free-standing (011) slab of polar orthorhombic (Pca21) Hf0.5Zr0.5O2 with 8 cation layers, polar axis c, Hf and Zr in alternate planes, with 1 × (O²⁻ added on the positive face and O²⁻ taken off on the negative face) per 37 Å² cell
functional: r²SCAN+rVV10
remark: not checked against measurements; the bare film is only metastable; it may have no barrier to the lower form; only metastable
ionisation potential shift relative to the clean slab (measured from the bulk valence band maximum, averaged over the two faces): 0.25 eV

a free-standing (100) film of 6 cation layers cut from antipolar orthorhombic (Pbca) HfO2, indexed on a 10.0 × 5.2 × 5.0 Å cell, with 2 HCl taken up on each face per 26 Å² cell
functional: HSE06 on r²SCAN+rVV10 geometries
remark: not checked against measurements; the bare film is only metastable; sensitive to the arrangement of H
ionisation potential shift relative to the clean slab (measured from the bulk valence band maximum, averaged over the two faces): 0.94 eV

vacuum-separated ZrO2 (112) slab containing 8 cation planes and constructed from the tetragonal structure (space group P42/nmc), indexed on a 3.6 × 3.6 × 5.2 Å cell, with 3 × (O replaced by NH) on each face per 37 Å² cell
functional: one-shot HSE06 on r²SCAN+rVV10 orbitals and geometries
remark: not checked against measurements; the bare film is only metastable; sensitive to the arrangement of H
ionisation potential shift relative to the clean slab (measured from the bulk valence band maximum, averaged over the two faces): -1.52 eV

free-standing SnO2(100) thin film (rutile, P42/mnm, 6 cation layers), 2×1 cell, with 3 HF taken up on each face per 30 Å² cell
functional: one-shot HSE06 on r²SCAN+rVV10 orbitals and geometries
remark: not checked against measurements; some molecules are loosely bound and turn easily; sensitive to the arrangement of H
ionisation potential shift relative to the clean slab (measured from the bulk valence band maximum, averaged over the two faces): 0.42 eV